Calculated properties

* SiC (P6₃mc), arsenic on the silicon sublattice at the Si core of a vacancy-type Frank partial, 4H, 1/4[0001] Burgers vector, ⟨11-20⟩ line, (0001) fault, lowest core configuration found, one defect per 12.3 Å of dislocation line: r2SCAN (remark: this method missed its lab check in Si) binding energy to the dislocation in charge state +1 (positive = attractive) 1.03 eV